{"compound": "As₂Se₂S", "space_group": "#12", "system": "cobalt substitutional on arsenic, crystallographic site 4i, (x, y, z) = (0.29, 0, 0.87)", "method": "r2SCAN+rVV10 with HSE06 band edges", "remark": "further charges may be stable", "unpaired electrons (charge 0)": 0.00, "unpaired electrons (charge -1)": 3, "unpaired electrons (charge -3)": 3, "unpaired electrons (charge -4)": 0.00}